First-principles data

With r2SCAN+U, we obtain for Mn2Sc3AlO8 in P2_1/m a magnetic moment of 0.00 μB per atom. With r2SCAN+rVV10, we obtain for Nb5Te4 in I4/m a magnetic moment of 0.00 μB per atom. With HSE06, we obtain for KGd11BiCu3O24 in P1 (remark: the magnetic order is undecided) a magnetic moment of 0.17 μB per atom. Calculations on Rb3Mo10N15 in Amm2 with r²SCAN yield a magnetic moment of 0.00 μB per atom. Calculations on In2TeSe4 in C2/m with r2SCAN+rVV10 yield a magnetic moment of 0.00 μB per atom. Calculations on MgSc2O4 in R3m with HSE06 yield a magnetic moment of 0.00 μB per atom. Calculations on Hg4Sc3Hf6N8 in P-3m1 with r²SCAN yield a magnetic moment of 0.00 μB per atom. With r2SCAN+rVV10, we obtain for Cs2Sc6GeTe8 in P-31m a magnetic moment of 0.00 μB per atom. With r²SCAN, we obtain for Ba2Ti3O8 in Pmmn a magnetic moment of 0.00 μB per atom. Calculations on NaLu2CuSe4 in R3m with r2SCAN+rVV10 yield a magnetic moment of 0.00 μB per atom. Calculations on FeB-type thorium monosilicide with r2SCAN+rVV10 yield a magnetic moment of 0.00 μB per atom. Calculations on Ni2Pd4Pt3 in I4mm with r²SCAN yield a magnetic moment of 0.50 μB per atom. Calculations on In2SnTe in I-42d with r2SCAN+rVV10 yield a magnetic moment of 0.00 μB per atom. With r²SCAN, we obtain for CoZnGe in P4/nmm a magnetic moment of 0.00 μB per atom. With r2SCAN+rVV10, we obtain for Al2CTe in I-42d a magnetic moment of 0.00 μB per atom. With r²SCAN, we obtain for CsRh3PtGe3 in Cmmm a magnetic moment of 0.00 μB per atom. Calculations on cristobalite-like germanium(IV) selenide in I-42d with r2SCAN+rVV10 yield a magnetic moment of 0.00 μB per atom. With PBE0, we obtain for LiTl11Pa4F32 in Amm2 a magnetic moment of 0.00 μB per atom. With r²SCAN, we obtain for Ti4SiC2 in Cmcm a magnetic moment of 0.00 μB per atom. With r²SCAN, we obtain for MgHfN2 in P3m1 a magnetic moment of 0.00 μB per atom. Calculations on W(AsO3)(AsO4) in P-3 with r2SCAN+U yield a magnetic moment of 0.00 μB per atom. Calculations on Y3GeTe2 in I4/mmm with r²SCAN yield a magnetic moment of 0.00 μB per atom. With HSE06+D3, we obtain for Li2CdGeSe2S2 in Pmn2_1 a magnetic moment of 0.00 μB per atom. Calculations on CsNiRhGe2 in I-4m2 with r²SCAN yield a magnetic moment of 0.00 μB per atom.